Computed values

clean W(110), tricarbonyl(trimethylenemethane)ruthenium adsorbed on a full inhibitor layer of acetylacetone (enol) (bound by Hacac → C5H7O2* + ½ H2; 2.7 per nm²), less one molecule per cell,, in-plane cell area 1.48 nm² by r2SCAN+rVV10 (remark: not checked against measurements) → molecular adsorption energy (negative if bound) -4.81 eV
a-HfO₂ (6.7 OH/nm²), tetrakis(dimethylamido)hafnium adsorbed on a full inhibitor layer of ethanol (bound by EtOH + OH* → C2H5O* + H2O; 5.9 per nm²), in-plane cell area 1.19 nm² by optB88-vdW//r2SCAN+rVV10 (remark: not checked against measurements; one patch of a glass that a learned potential made) → molecular adsorption energy (negative if bound) -1.09 eV
methylated amorphous SiO₂ with 2.8 Si-CH₃/nm² and 1.4 OH/nm² (model of SiOCH), tricarbonyl(trimethylenemethane)ruthenium adsorbed on a full inhibitor layer of butyltrihydroxysilane (bound by Si(nBu)(OH)3 → SiC4H11O3* + H*; 2.8 per nm²), less one molecule per cell,, in-plane cell area 1.45 nm² by HSE06-D3(BJ)//r2SCAN+rVV10 (remark: not checked against measurements; one patch of a glass that a learned potential made; the slab may have a lower form) → molecular adsorption energy (negative if bound) -0.81 eV
clean Mo(110), MoCl5 adsorbed on a full inhibitor layer of hexafluoroacetylacetone (enol) (bound by Hhfac → C5HO2F6* + ½ H2; 2.6 per nm²), in-plane cell area 1.54 nm² by r2SCAN+rVV10 (remark: not checked against measurements; the adsorbed precursor has a lower state, perhaps behind a barrier) → molecular adsorption energy (negative if bound) -0.62 eV
native oxide of molybdenum, modeled as amorphous MoO₃ with 4.1 OH per nm², tetrakis(dimethylamido)hafnium adsorbed on a full inhibitor layer of acetylacetone (enol) (bound by Hacac + OH* → C5H7O2* + H2O; 4.1 per nm²), less one molecule per cell,, in-plane cell area 1.46 nm² by r2SCAN+rVV10 (remark: not checked against measurements; includes a rearrangement of the surface; one patch of a glass that a learned potential made; the inhibitor has turned some surface atoms into loose molecules, and may etch) → molecular adsorption energy (negative if bound) -1.29 eV
amorphous Si₃N₄ with surface densities of 4.3 NH₂ and 4.3 NH per nm², (cyclopentadienyl)tris(dimethylamido)hafnium adsorbed, in-plane cell area 1.16 nm² by HSE06-D3(BJ)//r2SCAN+rVV10 (remark: not checked against measurements; a lower, reacted state exists; one patch of a glass that a learned potential made; the slab has a lower form) → molecular adsorption energy (negative if bound) -1.22 eV
hydroxylated monoclinic ZrO2(-111), with 4.5 bridging OH per nm², carrying the product of O-H* + Ru(tmm)(CO)3 → O-Ru(CO)3(tmm·H)*, H2 adsorbed, in-plane cell area 1.33 nm² by optB88-vdW//r2SCAN+rVV10 (remark: not checked against measurements) → molecular adsorption energy (negative if bound) -0.15 eV
bare TiN(100), bis(tert-butylimido)bis(dimethylamido)molybdenum adsorbed on a full inhibitor layer of ethanol (bound by EtOH → C2H5O* + ½ H2; 6.7 per nm²), 1.78 nm² cell by rev-vdW-DF2//r2SCAN+rVV10 (remark: not checked against measurements) → molecular adsorption energy (negative if bound) -0.56 eV
a-Al₂O₃ (7.2 OH/nm²), WF6 adsorbed on a full inhibitor layer of bis(dimethylamino)dimethylsilane (bound by SiMe2(NMe2)2 + H* → SiC4H12N* + C2H7N; 1.8 per nm²), less one molecule per cell,, in-plane cell area 1.11 nm² by r2SCAN+rVV10 (remark: not checked against measurements; includes a rearrangement of the surface; one patch of a glass that a learned potential made; the slab has a lower form) → molecular adsorption energy (negative if bound) -1.09 eV
amorphous TiO2 with 4.1 OH per nm², tetrakis(dimethylamido)molybdenum adsorbed, 1.46 nm² cell by HSE06-D3(BJ)//r2SCAN+rVV10 (remark: not checked against measurements; an electron probably moves on adsorption; one patch of a glass that a learned potential made) → molecular adsorption energy (negative if bound) -2.51 eV
clean Ru(0001), H2 adsorbed on a full inhibitor layer of acetic acid (bound by AcOH → C2H3O2* + ½ H2; 7.6 per nm²), in-plane cell area 1.57 nm² by rev-vdW-DF2//r2SCAN+rVV10 (remark: r2SCAN+rVV10 missed its lab check on layers' densities and losses; includes a rearrangement of the surface) → molecular adsorption energy (negative if bound) -0.01 eV
clean Cu(111), bis(ethylcyclopentadienyl)ruthenium adsorbed on a full inhibitor layer of butylamine (bound by BuNH2 → C4H10N* + ½ H2; 6.1 per nm²), less one molecule per cell,, in-plane cell area 1.48 nm² by rev-vdW-DF2//r2SCAN+rVV10 (remark: not checked against measurements) → molecular adsorption energy (negative if bound) -0.67 eV